At the r²SCAN level, Pt₅Ni₅W₂ (C2/m, monoclinic) shows an average Bader volume of W of 12.6 Å^3, an average Bader volume of Ni of 10.7 Å^3 and an average Bader volume of Pt of 16.4 Å^3.
At the r²SCAN level, LaBaLiTeO₆ (F-43m, cubic) shows an average Bader volume of Li of 2.9 Å^3, an average Bader volume of Ba of 20.3 Å^3, an average Bader volume of La of 19.1 Å^3, an average Bader volume of Te of 8.0 Å^3 and an average Bader volume of O of 13.0 Å^3.